Task: estimate the HSE06 result for Ti at an interstitial site (Ti_i) in m-HfO2 (ground-state configuration in each charge state) (remark: the supercell may bias an open shell's anisotropy; not checked against measurements).
Answer: ΔE^f (q = +3, EF = Ev, hydrostatic, ΔV/V0 = -1.5%) 144 meV, ΔE^f (q = +3, EF = Ev, hydrostatic, ΔV/V0 = +1.5%) -198 meV, change in defect formation energy at -2% biaxial strain in the (001) plane for charge state +3, with the Fermi level at the VBM 133 meV, change in defect formation energy at +2% biaxial strain in the (001) plane for charge state +3, with the Fermi level at the VBM -311 meV, change in defect formation energy at -1% strain under uniaxial stress along [100], charge state +3, Fermi level at the VBM -58 meV and change in defect formation energy at +1% strain under uniaxial stress along [100], charge state +3, Fermi level at the VBM 36 meV

Task: estimate the HISS result for interstitial H in amorphous In-Zn oxide (In:Zn = 2:1) (168-atom sample no. 6) (remark: a learned potential made the glass; not checked against measurements).
Answer: E_CBM − ε(+1/-1) for the lowest-energy site at each q (hydride only at q = -1) -0.92 eV and thermodynamic (+1/-1) level measured downwards from the conduction band minimum, with the site optimized separately for each charge state -0.61 eV